Simulation summary

When lutetium tungstate (Pm, #6) is calculated with r²SCAN, the low-frequency dielectric constant is 5.1.

We ran r²SCAN on the (331) Sr$_6$CBi$_2$ surface (Fm-3m, #225) and found that its E$_{vac}$ − E$_F$ is 2.76 eV.

When ZnGa$_2$GeN$_4$ (I-42m, #121) (temperature: 300, grain: 20) is calculated with r²SCAN, the lattice contribution to the thermal conductivity at 300 K, maximized over direction (Boltzmann equation, r2SCAN functional) is 91.99 W/m-K, the isotope-pure κ$_{ph}$ at T = 300 K, averaged over directions (BTE, r2SCAN) is 98.18 W/m-K, the four-phonon contribution to the total scattering rate of heat-carrying phonons at 300 K (BTE, r2SCAN) is 3.4 %, the thermal-conductivity-weighted median phonon mean free path at 300 K from r2SCAN BTE calculations is 353.6 nm, the a-axis lattice thermal conductivity at 300 K (r2SCAN, phonon BTE) is 87.01 W/m-K and the r2SCAN lattice thermal conductivity κ$_L$ in the b direction at 300 K from the phonon Boltzmann equation is 87.01 W/m-K.

We ran r2SCAN, at 300 K with vibrations on DyMg2Zn (F-43m) and found that its r2SCAN volume at 300 K including vibrational effects is 21.79 Å^3/atom.

When kyanite-type Al$_2$GeO$_5$ is calculated with r²SCAN, the shear modulus G is 114 GPa and the tensile modulus is 281 GPa.

When BPON$_2$ (P2$_1$, #4) is calculated with r²SCAN, the average volume per atom is 9.1 Å^3/atom.

We ran Boltzmann equation in r2SCAN+rVV10 on ScSiTe$_3$ (R-3, #148) (temperature: 300) and found that its κ$_l$,avg (300 K, phonon BTE, r2SCAN) is 4.72 W/m-K, its lowest principal lattice thermal conductivity at 300 K from the phonon Boltzmann equation with r2SCAN force constants is 1.12 W/m-K, its κ$_L$ anisotropy (max/min) at 300 K from the r²SCAN phonon BTE is 5.80, its mean phonon Γ/ω at 300 K (r2SCAN BTE) is 1.02 % and its wave-like tunneling fraction of the lattice thermal conductivity at 300 K from the Boltzmann transport equation with r2SCAN is 1.66 %.

When Cs$_2$BaPbF$_6$ (P2$_1$/c, #14) is calculated with r²SCAN, the average volume per atom is 23.4 Å^3/atom.

We ran r2SCAN+rVV10 on Mg2HgSe3 (Cc) and found that its calculated energy band gap is 1.73 eV.

When RbInSb$_2$As$_2$ (C2, #5) (temperature: 300) is calculated with Boltzmann equation in PET-MAD, on a structure that the potential relaxed and DFT didn't, the κ$_C$/(κ$_P$ + κ$_C$) at 300 K (phonon BTE, ML potential) is 2.79 %, the relative contribution of four-phonon processes to the scattering of heat-carrying modes at 300 K, from the Boltzmann transport equation with a machine-learned potential is 10.6 %, the κ-weighted median phonon MFP (MLIP, BTE, 300 K) is 24.5 nm, the κ$_L$ along a at 300 K (MLIP, BTE) is 2.26 W/m-K, the phononic thermal conductivity κ$_{ph}$ parallel to the crystallographic b axis at 300 K from the BTE with a machine learning potential (MLP) is 1.21 W/m-K and the κ$_{ph}$ ∥ c (300 K, BTE, ML potential) is 0.70 W/m-K.

When Cd$_2$Sn$_3$O$_8$ (C2/m, #12) (temperature: 900, bands: hse06, carriers: electrons, doping: 19) is calculated with strained cells' stresses (r2SCAN), the longitudinal modulus used as AMSET input is 165 GPa.

We ran GGA-PBEsol on MoAlSi (P3112) and found that its shear modulus G is 129 GPa and its tensile modulus is 316 GPa.